With HSE06 on HSE06+D3(BJ) geometries, we obtain for a Mo atom (bonded to 5 S at 2.36 to 2.39 Å; 2.4 Å from the defect's centre; 3.0 Å into the monolayer MoS2 from the other interface) at an S vacancy (charge 0; 1.5 Å into the monolayer MoS2 from the interface) in a stack of amorphous HfO2 film on a monolayer of MoS2 (remark: one small model of the interface) an intrinsic-atomic-orbital (IAO) charge of Mo (ground state) of 0.37 e.